Computed values

compound & space group & method & remark & formation energy [eV per atom] & lab value \\
\hline
CdSnTeO$_{6}$ & No. 149 & LDA & - & -1.60 & - \\
In$_{3}$GaS$_{3}$Se$_{3}$ & No. 146 & PBEsol & - & -0.49 & - \\
Sr$_{2}$In intermetallic & No. 139 & PBEsol & - & -0.32 & - \\
GeGaAsS & No. 156 & LDA & - & -0.36 & - \\
MgTaVO$_{2}$F$_{8}$ & No. 8 & SCAN & doubtful: it includes the strain energy of another functional's geometry & -3.25 & - \\
HfTa$_{3}$CN$_{3}$ & No. 38 & TM & doubtful: it includes the strain energy of another functional's geometry & -1.15 & - \\
ZrW intermetallic & No. 227 & r2SCAN+SOC & - & 0.18 & - \\
LaAgGa$_{6}$ intermetallic & No. 123 & optB88-vdW & - & -0.31 & - \\
MoB$_{3}$ (molybdenum boride) & No. 166 & HSE06 & - & -0.34 & - \\
YScAg$_{2}$ intermetallic & No. 123 & r2SCAN & - & -0.30 & - \\
BiInSb$_{2}$Se$_{6}$ & No. 160 & OFR2 & doubtful: it includes the strain energy of another functional's geometry & -0.39 & - \\
LaSr$_{2}$Ca$_{3}$ intermetallic & No. 123 & PBEsol+D3(BJ) & - & 0.07 & - \\
BAl$_{3}$PSb$_{3}$ & No. 160 & PET-MAD-S 1.6 (machine-learned potential) & - & 0.12 & - \\
NaCdPO$_{4}$ & No. 82 & RPA@r2SCAN & - & -2.16 & - \\
Ir$_{5}$InAl$_{4}$ intermetallic & No. 123 & HSE06 & doubtful: it includes the strain energy of another functional's geometry & -0.99 & - \\
Co$_{4}$Ni$_{3}$Pt$_{3}$Cu$_{2}$ intermetallic & No. 139 & HSE06 & - & -0.28 & - \\
Zn$_{3}$Ag intermetallic & No. 65 & HSE06 & doubtful: it includes the strain energy of another functional's geometry & -0.01 & Zn3Ag (P63/mmc): formation enthalpy -21.8 kJ/mol (298 K) \\
BeZn$_{4}$Se$_{2}$Te$_{3}$ & No. 8 & SevenNet-l3i5 (machine-learned potential) & - & -0.55 & - \\
InAl3N2As2 & Cm & PBEsol & - & -0.42 & - \\
BeInAlS$_{4}$ (beryllium indium aluminum sulfide) & No. 82 & MACE-MPA-0 (machine-learned potential) & - & -0.88 & - \\
InGaAs$_{2}$ (indium gallium arsenide) & No. 166 & r2SCAN & - & -0.24 & - \\
Zn$_{2}$Sn$_{3}$O$_{8}$ (zinc tin oxide) & No. 12 & SOGGA & doubtful: it includes the strain energy of another functional's geometry & -1.58 & - \\
HfPd$_{2}$Ni intermetallic & No. 139 & PET-OMat-S (machine-learned potential) & - & -0.67 & - \\
KGaSiS$_{4}$ & No. 82 & HSE06 & - & -0.97 & - \\
TiRhCu intermetallic & No. 15 & r2SCAN+D3(BJ)-ATM & - & -0.50 & - \\
La$_{2}$NiZn intermetallic & No. 160 & AM05 & - & -0.22 & - \\
ordered In$_{0.2}$Ga$_{0.2}$Al$_{0.6}$As & #44 & SevenNet-0 (machine-learned potential) & - & -0.41 & - \\
Pd$_{5}$In intermetallic & No. 155 & PBEsol & - & -0.30 & - \\
Fe$_{2}$Rh$_{4}$SnPb intermetallic & No. 65 & PET-OMat-S (machine-learned potential) & - & -0.11 & - \\
MoNb$_{3}$C$_{2}$N$_{2}$ & No. 156 & SevenNet-0 (machine-learned potential) & - & -0.44 & - \\
MgAu$_{2}$Sn intermetallic & No. 6 & SevenNet-l3i5 (machine-learned potential) & doubtful & -0.37 & - \\
Na$_{2}$NiZnO$_{4}$ (sodium nickel zinc oxide) & No. 10 & SOGGA & - & -1.22 & - \\